First-principles data

H/Si(001)-(2×1), H-covered everywhere but the reaction site, reaction SnH3* + H* → SnH2* + H2(g) (elimination from an adsorbed fragment; the group's H leaves with the other site's H) at neighbouring atoms of two dimers in one row (Ge-SnH3 and Ge-H), 2.36 nm² cell; r2SCAN+rVV10 (remark: the path's product lies well above the lowest); ΔZPE of reaction (to separated products) -0.14 eV
Ti2N [P4_2/mnm, tetragonal], diffusion of interstitial H, at the highest saddle for diffusion along [001], H next to 6 Ti; r2SCAN meta-GGA (remark: rough, from a coarse k-mesh); Ω_rel 0.4 Å3
reaction Mo(Cp)* → Mo(cyclo[CCHCHCHCH])* + H* on Mo(321); RPBE//rev-vdW-DF2; Ea from the adsorbed reactant 0.54 eV
m-HfO2, Ni at an interstitial site, charge +1, spin 1/2, about Ci symmetry, nucleus: Hf with 7 O at 2.05 to 2.22 Å, 2.93 Å from the atom with the most spin, mean of 2 alike; HSE06 hybrid DFT (remark: hardly checked against measurements for such a metal; the isotropic part lacks core polarization); ¹⁷⁷Hf isotropic hyperfine parameter a_iso -1.66 MHz; dipolar ¹⁷⁷Hf hyperfine coupling constant T (A∥ = a_iso + 2T) -0.05 MHz
W(CO)6/O-terminated TiN(111), the O filling every site of the would-be next N layer, coverage 1.08 per nm², intact; r2SCAN+rVV10 (remark: an idealized termination); deformation energy of the substrate 0.00 eV; adsorbate distortion energy 0.02 eV; interaction energy of adsorbate and substrate frozen in their adsorbed geometries -0.48 eV; nonlocal dispersion contribution to the adsorption energy -0.41 eV
gas-phase oxidative addition Ru(dmbd)(CO)2 + H2 → RuH2(dmbd)(CO)2, dmbd: 2,3-dimethylbutadiene; ωB97M-V//ωB97X-D3(BJ) (remark: this method missed its lab check on activation energies; a lower saddle may exist); relative enthalpy ΔH of the singlet TS in step 2 of 2 at 298 K (separated reactants as zero) -54.1 kJ mol⁻¹
a free-standing (110) film of 6 cation layers cut from rutile (P42/mnm) TiO2, bare; r2SCAN+rVV10 (remark: not checked against measurements; the k-mesh can miss a band edge); VBM depth below the mean vacuum level of the two faces 7.62 eV; average electron affinity (EA) of the top and bottom surfaces 5.25 eV; computed band-gap energy (counting any surface states) 2.37 eV
Σ73 (11 -3 4)[11-2] symmetric tilt grain boundary in bcc W; RPBE (remark: the same calculation in r2SCAN missed its lab check); interfacial energy of the grain boundary 2.447 J/m^2
oxygen vacancy near the a-Al2O3/a-InGaZn4O7 interface, 6.7 Å into the amorphous InGaZn4O7 from interface 2, total charge +2, reaction: H in the O vacancy + H on a nearby anion → the vacancy + H2; HISS (remark: one path at one site in one model; may include a change elsewhere in the stack; not checked against measurements); ΔE‡ (forward) 1.56 eV; Ea,rev 0.64 eV; EFS − EIS 0.92 eV
gadolinium-doped wurtzite AlN (16.7% of cation sites), (0001) film at +2% biaxial strain, one quasi-random Al40Gd8N48 cell, uniform polarization reversal through the layered hexagonal structure; HSE06 on r2SCAN+rVV10 geometries (remark: not checked against measurements); transition-state energy for polarization switching, relative to the initial polar state 308.8 meV per formula unit
clean Rh(111), surface Rh atom (bonded to 9 Rh, and to O of the adsorbate; 0.1 Å above the adsorbate-free surface's top heavy atom) beside intact adsorbed iPrOH, coverage 1.01 per nm²; r2SCAN+rVV10; smallest bonded Rh–Rh distance 2.68 Å; Rh-Rh bond length (max) 2.70 Å; distance from surface Rh to the bonded O atom of the adsorbate 2.22 Å
gaseous Ir(acac)2, name: bis(acetylacetonato)iridium; binary-encounter-Bethe (BEB) theory on Hartree-Fock orbitals with an ωB97M-V threshold (remark: not checked against measurements; Hartree-Fock's electronic state may differ from DFT's); electron collisional ionisation rate coefficient in a Maxwellian plasma with kT_e = 2 eV 1.3e-15 m³/s; electron collisional ionisation rate coefficient in a Maxwellian plasma with kT_e = 3 eV 8e-15 m³/s; electron collisional ionisation rate coefficient in a Maxwellian plasma with kT_e = 5 eV 4.5e-14 m³/s; electron collisional ionisation rate coefficient in a Maxwellian plasma with kT_e = 10 eV 2.2e-13 m³/s
the reaction C2H5* → C2H4* + H* on Ni/Si-terminated NiSi(010) (axes b < a < c); rev-vdW-DF2 (remark: this method missed its lab check); Ea from the adsorbed reactant 1.30 eV
an O vacancy in amorphous In-Ga oxide (In:Ga = 1:2), 180-atom sample no. 8, Fermi level at the conduction band minimum, against ½O2; HISS (remark: a learned potential made the glass; not checked against measurements; corrected for the glass's own relaxation; a lower path may be missing); sum of the lowest formation energy and the long-range migration barrier, charge +2 5.03 eV
monoclinic Ga2O3, P substituting for Ga, on the 4i site with 4 O neighbours at a mean 1.85 Å, in the growth that favours it most, with chemical potentials relative to the elements of -0.64 eV for P and -0.41 eV for Ga; r2SCAN with HSE06 band edges + a hydrogenic model with r2SCAN's band mass (remark: not checked against measurements); formation energy in the +1 charge state with the Fermi level at the valence band maximum -1.63 eV; formation energy in the 0 charge state with the Fermi level at the valence band maximum 2.53 eV
Si dangling bond (backed by two O and one Ge) near the interface of SiO2 on Ge(001), 1.1 Å into the amorphous SiO2 from interface 2, total charge +1, reaction: Si-H + H in a bond of the channel → bare Si + H2; r2SCAN meta-GGA (remark: one path at one site in one model; the bonds that change differ from those named; more than one step, with one saddle converged; the same calculation in HSE06 missed its lab check); ΔE‡ (forward) 1.80 eV; Ea,rev 2.25 eV
reactant complex of the gas-phase ligand exchange AlH(CH3)2 + AlH(CH3)2 → AlH2(CH3) + Al(CH3)3, singlet; ωB97X-D3(BJ); distance between the Al and C atoms that become bonded in the reaction 3.87 Å; Mayer bond index of the Al-C bond that the reaction creates 0.00
Ba2Mg3Si4 [C2/m], r2SCAN structure, axes b < a < c; r2SCAN+SOC + Boltzmann transport with a constant relaxation time (remark: the same calculation in r2SCAN missed its lab check on Hall coefficients for a constant mean free path; a component's sign depends on the scattering that is assumed); orientation-averaged normal Hall coefficient at 295 K (low field, negative for n-type conduction) 38.0 ×10⁻¹⁰ m³/C
aqueous oxidation of the Si-H bond of Si-H at a corner of a ten-atom cage cut from silicon and capped with H, as on a (111) face (a cluster model of silicon) by HO2⁻, 3 further explicit waters, etchant at 1 mol/L, multistep oxidation; LC-ωPBE-D3(BJ)/SMD//B3LYP-D4 (remark: this method missed its lab check; the change with temperature is unreliable); decadic logarithm of the Eyring–Polanyi rate per bond in s⁻¹ at 80 °C with etchant at 1 mol dm⁻³ -5.4
Mo(CH3C(CH2)(CH3)N)((CH3)3CN)(N(CH3)2)2 adsorbed on Si-terminated Mo3Si(110); RPBE//rev-vdW-DF2 (remark: the same calculation in rev-vdW-DF2 missed its lab check); ΔE_form (ref. Mo(s), CH4(g), NH3(g), H2(g)) 13.52 eV
bare RuAl(110), surface Ru atom (bonded to H, 6 Al and 4 Ru, and to C of the adsorbate; 0.1 Å above the adsorbate-free surface's top heavy atom; one of 2 alike) beside reacted InMe3 (split into CH3In (on Al and Ru) and 2 × CH3 (on Al and Ru)), coverage 1.00 per nm²; r2SCAN ΔSCF on r2SCAN+rVV10 geometries (remark: its lab check passed, but had no case like this; its calibration, in a metal, may not carry over; other products may be lower); Ru 3d5/2 XPS peak position on a Fermi-referenced binding-energy scale calibrated with one measured line 278.78 eV
[MoO4]²⁻(aq), tetrahedral, singlet; B3LYP-D4/C-PCM with no outer waters; largest harmonic vibrational wave number ν̃ 895 cm⁻¹
SiH2⁻ formation by electron attachment to gas-phase SiH2Cl with loss of a neutral chlorine atom; B2GP-PLYP-D3(BJ)//ωB97X-D3(BJ) (remark: not checked against measurements); Eth (thermochemical, 0 K) 2.69 eV
monoclinic (P21/c) ZrO2 with Co on 3.12% of the cation sites and compensating vacancies on 1.56% of the O sites, stress-free, one quasi-random Zr31CoO63 cell; DFT-LDA (remark: not checked against measurements; the gap is narrow, which makes responses unsure); ⟨ε∞⟩ 5.34